Simulation summary

Calculations on orthorhombic ordered InP0.2As0.6Sb0.2 (space group Imm2) with DFT (PBEsol) yield a bulk modulus B_0 of 54 GPa.
With r²SCANh, we obtain for 1T-HfSe2 (space group P-3m1) a theoretical energy gap of 1.3 eV. In the lab, it shows a band gap of 1.13 eV (n-type).